La4NSeS2 [P2/m]; r2SCAN; Bader volume averaged over La sites: 22.5 Å3; Bader volume averaged over N sites: 19.0 Å3; Bader volume averaged over Se sites: 30.2 Å3; Bader volume averaged over S sites: 28.8 Å3
GaAg<sub>2</sub>LiF<sub>6</sub> [P2<sub>1</sub>/c]; r2SCAN; Bader volume averaged over Li sites: 2.9 Å3; Bader volume averaged over Ag sites: 17.5 Å3; Bader volume averaged over Ga sites: 6.3 Å3; Bader volume averaged over F sites: 12.0 Å3
PtSr<sub>2</sub>GeN [P2<sub>1</sub>/m]; r2SCAN; Bader volume averaged over Sr sites: 19.7 Å3; Bader volume averaged over Pt sites: 37.8 Å3; Bader volume averaged over Ge sites: 18.9 Å3; Bader volume averaged over N sites: 19.4 Å3
Rb2GdYSe4 [P-3m1]; r²SCAN+rVV10; Bader volume averaged over Rb sites: 28.2 Å3; Bader volume averaged over Gd sites: 17.6 Å3; Bader volume averaged over Y sites: 15.4 Å3; Bader volume averaged over Se sites: 38.3 Å3
Cu<sub>6</sub>Ni<sub>6</sub>Sc [Immm]; r2SCAN; Bader volume averaged over Sc sites: 10.8 Å3; Bader volume averaged over Ni sites: 11.9 Å3; Bader volume averaged over Cu sites: 12.1 Å3
Pd<sub>4</sub>Mg<sub>4</sub>La<sub>3</sub> [Immm]; r2SCAN; Bader volume averaged over La sites: 24.0 Å3; Bader volume averaged over Mg sites: 8.1 Å3; Bader volume averaged over Pd sites: 36.8 Å3
Al<sub>2</sub>Ag<sub>4</sub>Ca<sub>3</sub> [C2/m]; r2SCAN; Bader volume averaged over Ca sites: 14.8 Å3; Bader volume averaged over Ag sites: 31.5 Å3; Bader volume averaged over Al sites: 18.4 Å3
Na<sub>2</sub>OsO<sub>7</sub> [P2<sub>1</sub>]; r2SCAN; Bader volume averaged over Na sites: 9.0 Å3; Bader volume averaged over Os sites: 10.9 Å3; Bader volume averaged over O sites: 17.5 Å3
MoFeP [Pnma]; r2SCAN; Bader volume averaged over Mo sites: 12.9 Å3; Bader volume averaged over Fe sites: 9.8 Å3; Bader volume averaged over P sites: 13.2 Å3
V<sub>3</sub>Na<sub>2</sub>Br<sub>8</sub> [R-3m]; r²SCAN+U+rVV10; Bader volume averaged over Na sites: 10.0 Å3; Bader volume averaged over V sites: 12.3 Å3; Bader volume averaged over Br sites: 35.6 Å3
Ir<sub>3</sub>Rh<sub>2</sub>Ni [C2/c]; r2SCAN; Bader volume averaged over Ni sites: 10.2 Å3; Bader volume averaged over Rh sites: 13.3 Å3; Bader volume averaged over Ir sites: 14.8 Å3
Ag<sub>5</sub>PdSr<sub>6</sub> [Cmmm]; r2SCAN; Bader volume averaged over Sr sites: 21.0 Å3; Bader volume averaged over Pd sites: 37.3 Å3; Bader volume averaged over Ag sites: 36.5 Å3
GaYBa<sub>2</sub>O<sub>5</sub> [P2<sub>1</sub>/c]; r2SCAN; Bader volume averaged over Ba sites: 24.4 Å3; Bader volume averaged over Y sites: 12.3 Å3; Bader volume averaged over Ga sites: 9.2 Å3; Bader volume averaged over O sites: 15.7 Å3
AlPdY<sub>4</sub> [C2/c]; r2SCAN; Bader volume averaged over Y sites: 22.7 Å3; Bader volume averaged over Pd sites: 31.7 Å3; Bader volume averaged over Al sites: 42.3 Å3
ordered LaGe<sub>0.25</sub>Si<sub>0.75</sub> [Cm]; r2SCAN; Bader volume averaged over La sites: 25.2 Å3; Bader volume averaged over Ge sites: 27.6 Å3; Bader volume averaged over Si sites: 26.8 Å3
InCo<sub>2</sub>NaF<sub>8</sub> [Cmmm]; r²SCAN+U; Bader volume averaged over Na sites: 7.5 Å3; Bader volume averaged over Co sites: 9.6 Å3; Bader volume averaged over In sites: 11.2 Å3; Bader volume averaged over F sites: 14.5 Å3